| compound | case | functional | remark | stable charge state for E$_{F}$ from E$_{V}$ to E$_{C}$ in In$_{0.5}$Ga$_{0.5}$As [e] |
|---|---|---|---|---|
| O vacancy plus H close to the interface between Al$_{2}$O$_{3}$ and the (110) face of In$_{0.5}$Ga$_{0.5}$As | 0.3 Å into the amorphous Al2O3 from interface 1, the upper (110) face of In0.5Ga0.5As against Al2O3 | HSE06 hybrid DFT | one site in one model; shallow levels aren't counted; the passivant doesn't stay bonded at the defect; includes a wider rearrangement of the stack; its depth differs with its charge | 1 |